DFT results

When SiC (F-43m) is measured, the thermal conductivity is 490 W/(m K) (β (3C), single crystal, 300 K). Calculations on beta-SiC (temperature: 300, grain: 20) with Boltzmann equation in r2SCAN yield an isotropic average of the lattice thermal conductivity tensor at room temperature (Boltzmann transport, r2SCAN meta-GGA) of 491.65 W/(m·K), a lowest principal lattice thermal conductivity at room temperature from the phonon Boltzmann equation with r2SCAN force constants of 491.65 W/(m·K), a κph anisotropy ratio (max/min, 300 K, r2SCAN-BTE) of 1.00, a mean relative phonon linewidth at room temperature (BTE, r2SCAN) of 0.10 %, a coherence fraction κC/(κP + κC) at room temperature from r2SCAN BTE calculations of 1.00 % and an isotropically averaged lattice contribution to the thermal conductivity for a crystallite size of 20 nm at room temperature (DFT, r2SCAN) of 40.7 W/(m·K).
With Boltzmann equation in r2SCAN, we obtain for MgAlRhO4 in Imma (temperature: 300, grain: 20) an isotropic average of the lattice thermal conductivity tensor at room temperature (Boltzmann transport, r2SCAN meta-GGA) of 55.12 W/(m·K), a lowest principal lattice thermal conductivity at room temperature from the phonon Boltzmann equation with r2SCAN force constants of 44.07 W/(m·K), a κph anisotropy ratio (max/min, 300 K, r2SCAN-BTE) of 1.58, a mean relative phonon linewidth at room temperature (BTE, r2SCAN) of 0.43 %, a coherence fraction κC/(κP + κC) at room temperature from r2SCAN BTE calculations of 0.66 % and an isotropically averaged lattice contribution to the thermal conductivity for a crystallite size of 20 nm at room temperature (DFT, r2SCAN) of 11.4 W/(m·K).
With Boltzmann equation in r2SCAN, we obtain for monoclinic Y2S3 in #12 (temperature: 300) an isotropic average of the lattice thermal conductivity tensor at room temperature (Boltzmann transport, r2SCAN meta-GGA) of 4.24 W/(m·K), a lattice thermal conductivity along the least conductive direction at room temperature (r2SCAN) of 1.82 W/(m·K), a lattice thermal conductivity anisotropy κ_max/κ_min at room temperature (r2SCAN) of 3.8, a mode-averaged phonon linewidth normalized by frequency at room temperature with the r2SCAN meta-GGA of 1.4 % and a coherence fraction κC/(κP + κC) at room temperature from r2SCAN BTE calculations of 6.74 %.
Calculations on orthorhombic Ru2CaH6 in #62 (temperature: 300) with Boltzmann equation in r2SCAN yield an isotropic average of the lattice thermal conductivity tensor at room temperature (Boltzmann transport, r2SCAN meta-GGA) of 4.65 W/(m·K), a lowest principal lattice thermal conductivity at room temperature from the phonon Boltzmann equation with r2SCAN force constants of 4.18 W/(m·K), a κph anisotropy ratio (max/min, 300 K, r2SCAN-BTE) of 1.28, a mean relative phonon linewidth at room temperature (BTE, r2SCAN) of 5.10 % and a coherence fraction κC/(κP + κC) at room temperature from r2SCAN BTE calculations of 6.00 %.